Calculated properties

Formula	System	Functional	Remark	Trap charge state in equilibrium with E_F at E_v of 4H-SiC [e]	Stable charge state at the CBM of 4H-SiC [e]
C interstitial near the SiO₂/4H-SiC(112̄0) interface	2.2 Å into the amorphous SiO2 from interface 1, bonded to 1 O + 1 Si at charge +2, bonded to 1 O + 2 Si at charge -2	DFT (r2SCAN)	one site in one model; shallow levels aren't counted; includes a wider rearrangement of the stack	1	0.00